Computed values

Compound & Symmetry & System & Theory & Remark & Result \\
\hline
Fe$_{10}$Si & - & (100) surface slab, thickness of about 10 Å, with substitution of the outermost Fe by Ni & HSE & - & electron work function 4.09 eV \\
K2OsBr6 & C2/m & (001) surface, 5.9 Å film & HSE & - & ionization potential (IP) 6.11 eV \\
tetragonal BaInP & P4/nmm, tetragonal & point defect V$_\text{Ba}^{0}$, 24-atom host supercell, chemical potentials taken from the elemental phases & OFR2 & doubtful: it includes the strain energy of another functional's geometry & defect formation enthalpy ΔH$_f$ 5.24 eV \\
rhombohedral AgNi$_2$AsO$_6$ & R3, rhombohedral & point defect As$_\text{i}^{0}$, 40-atom host supercell, chemical potentials taken from the elemental phases & r2SCAN+rVV10 & doubtful: a label or description may not fit the structure that was computed & defect formation enthalpy ΔH$_f$ -1.46 eV \\
Ru2Co4PtGeSi4 & I4mm & - & PBEsol+DMFT & - & maximum long-time d-shell magnetic moment in the paramagnetic phase 0.358 μB; largest unscreened (instantaneous) d-shell local moment 1.430 μB; quasiparticle mass enhancement factor m*/m$_b$ 1.445 \\
trigonal Li$_3$CeSb$_2$ & P-3m1, trigonal & point defect Mg$_\text{Li}$ (7-fold site), 1 in every 27 substituted & HSE & doubtful & total spin magnetic moment of the cell 10 μB \\
cubic TiMnIrGe & F-43m, cubic & point defect V$_\text{Ti}^{0}$, 32-atom simulation cell & PBEsol0 & - & computed max. energy gap near E$_F$ 1.240 eV; computed highest occupied to lowest unoccupied eigenvalue gap 1.240 eV \\
CaSiN2 & I-42d & (110) surface, 3.7 Å film & HSEsol & doubtful: it includes the strain energy of another functional's geometry & surface formation energy 1.69 J m⁻² \\
monoclinic WSi$_3$C$_4$ & Cm, monoclinic & - & GGA-PBEsol & - & N(E) within ~0.2 eV of E$_F$ 0.334 states/eV per atom \\
tetragonal Sc$_4$PdAg$_3$ & P4/mmm, tetragonal & (110) surface, 4.7 Å thick film & HSE03 & - & N(E) within ~0.2 eV of E$_F$ 0.893 states/eV per atom \\
AgCu2PS4 & Pmn21 & Mo substituting for P, 1 in 4 & r²SCAN & - & total spin magnetic moment of the cell 1 μB; maximum local spin moment 0.646 μB \\
L1₂-ordered Pd$_3$Ag & - & - & EAM (force field) & - & cell volume per atom 15.2 Å³/atom \\